{"formula": "alpha-Al2O3", "sg": "R-3c", "case": "Y on Al's site, charge +1, spin 1/2, about C1 symmetry, nucleus: Al with 6 O at 1.84 to 1.96 Å, 1.94 Å from the atom with the most spin", "xc": "DD-PBE0 on HSE06 geometries", "²⁷Al quadrupolar coupling constant [MHz]": 3.99, "Voronoi spin population of the atom [electrons]": -0.002}
{"formula": "2H-aluminum nitride", "case": "phosphorus dopant on an aluminum site, charge -3, spin 1/2, about C1 symmetry, nucleus: Al with 4 N at 1.85 to 1.90 Å, 5.64 Å from the atom with the most spin", "xc": "DD-PBE0 on HSE06 geometries", "remark": "this charge is never the stable one", "²⁷Al quadrupolar coupling constant [MHz]": 3.27, "Voronoi spin population of the atom [electrons]": 0.003}